Calculated properties

r²SCAN+rVV10 predicts that K3NaTh2Se6 (space group C2/m, #12) has a closest Th–Se contact distance of 2.75 Å, a closest Na–Se contact distance of 3.05 Å and a closest K–Se contact distance of 3.23 Å. r²SCAN predicts that Co2Rh3Ir4 (space group C2/m, #12) has a closest Co–Rh contact distance of 2.56 Å and a closest Rh–Ir contact distance of 2.65 Å. r²SCAN predicts that In7Ga (space group Fm-3m, #225) has a closest In–Ga contact distance of 3.29 Å and an In–In nearest-neighbor distance of 3.29 Å. r²SCAN+rVV10 predicts that Na2SrI2Br2 (space group C2/m, #12) has a closest Na–Br contact distance of 2.94 Å, a closest Na–I contact distance of 3.06 Å and a closest Sr–Br contact distance of 3.10 Å. r²SCAN predicts that Cu3Au2Zn2 (space group C2/m, #12) has a closest Cu–Zn contact distance of 2.47 Å and a closest Cu–Au contact distance of 2.71 Å. r²SCAN gives Ca2RuPtN (space group P4/mmm, #123) a closest Ru–N contact distance of 1.88 Å, a closest Ca–N contact distance of 2.44 Å and a closest Ca–Pt contact distance of 3.08 Å. r²SCAN+rVV10 predicts that CsKCl6 (space group P2/m, #10) has a Cl–Cl nearest-neighbor distance of 2.29 Å, a closest K–Cl contact distance of 3.31 Å and a closest Cs–Cl contact distance of 3.32 Å. r²SCAN+rVV10 predicts that C2H13NO12Se2U (space group P-1, #2) has a closest H–O contact distance of 0.97 Å, a closest N–H contact distance of 1.03 Å, a closest H–C contact distance of 1.09 Å, a closest O–Se contact distance of 1.62 Å and a closest U–O contact distance of 1.77 Å. r²SCAN+rVV10 gives C12H16NiS8 (space group P1) a closest C–H contact distance of 1.09 Å, a C–C nearest-neighbor distance of 1.39 Å, a closest C–S contact distance of 1.71 Å and a closest Ni–S contact distance of 2.12 Å. r²SCAN+rVV10 predicts that CeYbCuTe3 (space group Cmcm) has a closest Cu–Te contact distance of 2.62 Å, a closest Ce–Te contact distance of 3.15 Å and a closest Yb–Te contact distance of 3.18 Å. r²SCAN predicts that La2Zn2O5 (space group Pnma) has a closest Zn–O contact distance of 1.93 Å and a closest La–O contact distance of 2.38 Å. r²SCAN gives Ni5Al3Si2 (space group Cmcm, #63) a closest Ni–Si contact distance of 2.35 Å and a closest Ni–Al contact distance of 2.38 Å. r²SCAN predicts that KTmSiS4 (space group P2_1, #4) has a closest Si–S contact distance of 2.10 Å, a closest Tm–S contact distance of 2.74 Å and a closest K–S contact distance of 3.20 Å. r²SCAN predicts that HfCu2 (space group P6/mmm, #191) has a Cu–Cu nearest-neighbor distance of 2.44 Å and a closest Hf–Cu contact distance of 2.83 Å. r²SCAN gives La5Zn2Ga5 (space group C2/m, #12) a closest Zn–Ga contact distance of 2.58 Å, a Ga–Ga nearest-neighbor distance of 2.62 Å, a closest La–Zn contact distance of 3.12 Å and a closest La–Ga contact distance of 3.13 Å. r²SCAN gives TaWMoCr (space group F-43m, #216) a closest Ta–Cr contact distance of 2.70 Å, a closest Ta–Mo contact distance of 2.70 Å and a closest W–Mo contact distance of 2.70 Å. r²SCAN gives Ca2Pt2ZnIn3 (space group Cm, #8) a closest Pt–Zn contact distance of 2.68 Å, a closest Pt–In contact distance of 2.72 Å and a closest Ca–Pt contact distance of 2.90 Å. r²SCAN gives NaBCl4 (space group I-42m) a closest B–Cl contact distance of 1.86 Å and a closest Na–Cl contact distance of 2.97 Å. r²SCAN predicts that MgNi4Sn6 (space group I-42m, #121) has a closest Ni–Sn contact distance of 2.52 Å and a closest Mg–Sn contact distance of 3.06 Å. r²SCAN gives antiperovskite Ho3AlC a closest Ho–C contact distance of 2.42 Å and a closest Ho–Al contact distance of 3.42 Å. r²SCAN gives ZrMn11B (space group P1, #1) a closest Mn–B contact distance of 2.27 Å, a Mn–Mn nearest-neighbor distance of 2.34 Å and a closest Zr–Mn contact distance of 2.94 Å. r²SCAN gives YMg4Pd (space group Pmma, #51) a closest Mg–Pd contact distance of 2.66 Å and a closest Y–Pd contact distance of 2.89 Å. r²SCAN predicts that Rb2CaH2F2 (space group I4/mmm, #139) has a closest Ca–H contact distance of 2.20 Å, a closest Ca–F contact distance of 2.24 Å and a closest Rb–F contact distance of 2.74 Å. r²SCAN gives Co2Ni3 (space group Fdd2) a closest Co–Ni contact distance of 2.35 Å. r²SCAN+rVV10 predicts that Rb2CdU2Se6 (space group C2/m) has a closest U–Se contact distance of 2.83 Å, a closest Cd–Se contact distance of 2.88 Å and a closest Rb–Se contact distance of 3.41 Å. r²SCAN gives Y5BS4 (space group I4/m, #87) a closest Y–B contact distance of 2.58 Å and a closest Y–S contact distance of 2.76 Å. r²SCAN predicts that Ca2Au3Si (space group Pmm2, #25) has a closest Au–Si contact distance of 2.46 Å, an Au–Au nearest-neighbor distance of 2.77 Å and a closest Ca–Au contact distance of 3.07 Å. r²SCAN+rVV10 predicts that In7AlSb8 (space group F-43m) has a closest Al–Sb contact distance of 2.71 Å and a closest In–Sb contact distance of 2.80 Å. r²SCAN+rVV10 predicts that RbHgRuBr6 (space group P312, #149) has a closest Ru–Br contact distance of 2.51 Å, a closest Hg–Br contact distance of 2.82 Å and a closest Rb–Br contact distance of 3.36 Å. r²SCAN predicts that La2IrGe2 (space group C2/m, #12) has a closest Ir–Ge contact distance of 2.52 Å, a closest La–Ir contact distance of 3.07 Å and a closest La–Ge contact distance of 3.14 Å. r²SCAN+rVV10 predicts that FrK4I5 (space group Immm, #71) has a closest K–I contact distance of 3.47 Å and a closest Fr–I contact distance of 3.63 Å. r²SCAN+U predicts that Tl3Zn2MnF9 (space group P-3m1, #164) has a closest Zn–F contact distance of 2.04 Å, a closest Mn–F contact distance of 2.13 Å and a closest Tl–F contact distance of 2.93 Å.